Formula, Space group, Functional, Lowest optical phonon at the zone centre (negative if imaginary) [cm⁻¹]
rhombohedral Sr2AgO2Cl, R-3m, SevenNet-l3i5+D3(BJ) (machine-learned potential), 52.67